With r2SCAN+rVV10, we obtain for 2H-MoS2 (P63/mmc) with V on 12.5% of the Mo sites (2.3×10²¹ cm⁻³) (bulk layered crystal, periodic array of neutral dopants, at the undoped r2SCAN+rVV10 lattice, site symmetry -6m2) (remark: not checked against measurements) an average V nearest-neighbor distance of 2.350 Å, a displacement Δr of V relative to the host lattice site of 0.00 Å and an average first-shell distance around the replaced atom in the undoped lattice of 2.405 Å.